| compound | space group | theory | remark | result |
|---|---|---|---|---|
| orthorhombic CsKAg2TiTe4 | #28 | PET-OMat-S+D3(BJ) (machine-learned potential) | - | Hill-averaged shear modulus GH 10.09 GPa; E_Hill 26.39 GPa; highest Γ-point phonon frequency of the simulation cell 276.9 cm^-1; mixing enthalpy with respect to P42/mcm Cs2Ag2TiTe4 and P42/mcm K2Ag2TiTe4 6.215 meV/atom; polycrystalline Poisson's ratio ν (Hill average) 0.307; longitudinal sound velocity vl (polycrystalline) 2.618 km s⁻¹ |
| trigonal GaInN2 (gallium indium nitride) | #156 | SevenNet-0+D3(BJ) (machine-learned potential) | - | Hill-averaged shear modulus GH 62.97 GPa; E_Hill 166.1 GPa; c11 234.3 GPa; c12 113.9 GPa; c13 97.28 GPa; c33 291.4 GPa |
| orthorhombic Sn2SiGeO8 | #71 | MACE-MPA-0 (machine-learned potential) | - | Hill-averaged shear modulus GH 113.0 GPa; E_Hill 286.3 GPa; highest Γ-point phonon frequency of the simulation cell 777.1 cm^-1; mixing enthalpy with respect to Cmmm SnGeO4 and Cmmm SnSiO4 2.442 meV/atom; polycrystalline Poisson's ratio ν (Hill average) 0.267; longitudinal sound velocity vl (polycrystalline) 7.658 km s⁻¹ |
| rhombohedral Sn4S5Se3 | #160 | DFT (r2SCAN) | - | Hill-averaged shear modulus GH 27.19 GPa; E_Hill 67.12 GPa; c11 85.44 GPa; c12 25.03 GPa; c13 17.91 GPa; c33 86.34 GPa |
| Li3MgAg4 | Im-3m | PET-OMat-S (machine-learned potential) | - | Hill-averaged shear modulus GH 12.90 GPa; E_Hill 35.39 GPa; highest Γ-point phonon frequency of the simulation cell 312.2 cm^-1; mixing enthalpy with respect to Pm-3m MgAg and Pm-3m LiAg -1.247 meV/atom; polycrystalline Poisson's ratio ν (Hill average) 0.372 |
| monoclinic intermetallic Ta2NbAl9 | #12 | SevenNet-0 (machine-learned potential) | - | Hill-averaged shear modulus GH 26.41 GPa; E_Hill 74.13 GPa |
| InGa2P2As | P3m1 | GFN1-xTB (tight binding) | - | Hill-averaged shear modulus GH 32.66 GPa; E_Hill 84.54 GPa; c11 114.7 GPa; c12 46.01 GPa; c13 41.20 GPa; c33 131.0 GPa |
| ZrPtGe2 | Pmn21 | PET-OMat-S (machine-learned potential) | - | Hill-averaged shear modulus GH 27.76 GPa; E_Hill 77.02 GPa |
| hexagonal intermetallic AlZn3 | #194 | SevenNet-0 (machine-learned potential) | - | Hill-averaged shear modulus GH 12.47 GPa; E_Hill 34.91 GPa; c11 113.0 GPa; c12 67.57 GPa; c13 53.37 GPa; c33 48.25 GPa |
| orthorhombic intermetallic FeCoPt2 | #47 | EAM (force field) | - | Hill-averaged shear modulus GH 61.52 GPa; E_Hill 169.1 GPa; polycrystalline Poisson's ratio ν (Hill average) 0.374; longitudinal sound velocity vl (polycrystalline) 4.333 km s⁻¹; isotropic aggregate VS 1.942 km s⁻¹; Debye temperature derived from elastic moduli 278.4 K |
| monoclinic In4BrClI2 | #8 | DFT (PBEsol) | - | Hill-averaged shear modulus GH 9.04 GPa; E_Hill 23.67 GPa; highest Γ-point phonon frequency of the simulation cell 114.7 cm^-1; mixing enthalpy with respect to C2/m In2ClI and C2/m In2BrI 1.933 meV/atom; polycrystalline Poisson's ratio ν (Hill average) 0.310; longitudinal sound velocity vl (polycrystalline) 2.473 km s⁻¹ |
| tetragonal Pb3SnTe3S | #123 | MACE-MPA-0 (machine-learned potential) | - | Hill-averaged shear modulus GH 20.41 GPa; E_Hill 52.18 GPa; c11 64.77 GPa; c12 38.36 GPa; c13 12.21 GPa; c33 97.72 GPa |
| Ca2PbO4 | Pbam | DFT (PBE) | - | Hill-averaged shear modulus GH 51.65 GPa; E_Hill 132.9 GPa; polycrystalline Poisson's ratio ν (Hill average) 0.286; longitudinal sound velocity vl (polycrystalline) 5.431 km s⁻¹; isotropic aggregate VS 2.972 km s⁻¹; Debye temperature derived from elastic moduli 406.9 K |
| monoclinic FePtSi2 (iron platinum silicide) | #4 | DFT (PBEsol) | doubtful | Hill-averaged shear modulus GH 76.24 GPa; E_Hill 206.3 GPa; polycrystalline Poisson's ratio ν (Hill average) 0.353; longitudinal sound velocity vl (polycrystalline) 5.692 km s⁻¹; isotropic aggregate VS 2.714 km s⁻¹; Debye temperature derived from elastic moduli 393.5 K |
| rhombohedral Y2Sc5N7 (yttrium scandium nitride) | #166 | PET-OMat-S (machine-learned potential) | - | Hill-averaged shear modulus GH 135.8 GPa; E_Hill 325.2 GPa; c11 359.9 GPa; c12 93.24 GPa; c13 81.69 GPa; c33 377.8 GPa |
| orthorhombic TiTaSi2 (titanium tantalum silicide) | #71 | PET-OMat-S (machine-learned potential) | - | Hill-averaged shear modulus GH 69.27 GPa; E_Hill 181.3 GPa; polycrystalline Poisson's ratio ν (Hill average) 0.308; longitudinal sound velocity vl (polycrystalline) 5.685 km s⁻¹; isotropic aggregate VS 2.992 km s⁻¹; Debye temperature derived from elastic moduli 401.3 K |